At the HSE06 hybrid DFT level, a V_{Sn}^{×} center (site 2 of 2) in MgSbSn (#1) (24 atoms per supercell) shows a calculated maximum gap around the Fermi energy of 0.266 eV and a calculated energy gap between occupied and unoccupied states of 0.266 eV.
At the HSE06 hybrid DFT level, an In_{i}^{×} center in In3RuY (#221) (30 atoms per supercell) shows a D(E) averaged from about 0.4 eV below to about 0.4 eV above E_F of 0.297 states/eV per atom.
At the SCAN+rVV10 level, the (10-10) facet of As2Ti6Zn (#189) (film thickness 5.9 Å) shows a work function of 3.99 eV.
At the DFT (PBEsol) level, the (010) facet of Cl4Cu2KLi (#23) (film thickness 11.0 Å) shows a VBM depth below vacuum of 5.59 eV.
According to r²SCAN+D3(BJ)-ATM, an Au_{i}^{×} center in AuGaZr4 (#124) (24 atoms per supercell) has a D(E) averaged from about 0.4 eV below to about 0.4 eV above E_F of 0.958 states/eV per atom.
At the optB88-vdW level, a neutral B interstitial in BaBAsO5 (P3121) (24-atom cell, from the pure elements) (remark: doubtful: it includes the strain energy of another functional's geometry) shows an energy of formation of -0.77 eV.
According to r2SCAN meta-GGA, the (100) facet of GePdPt (#129) (film thickness 7.7 Å) has a work function of 4.78 eV.
At the HSE06 hybrid DFT level, the (010) facet of AlIn2Sb3 (#44) (film thickness 20.3 Å) shows a calculated energy band gap of 1.23 eV.
According to DFT (PBEsol), La3AuAg3 (Imm2) (remark: without LO-TO splitting) has a highest optical phonon frequency at Γ of 156 cm-1.
According to HSE06 hybrid DFT, RhCo (P-3m1) has a magnetization M of 1.27 μB per atom.
At the PBEsol+SOC level, FeNi4Pd (#12) shows a magnetization M of 0.92 μB per atom.
According to PET-OMat-S (machine-learned potential), Ag2SnZn2 (#127) has a formation enthalpy of 0.02 eV/atom.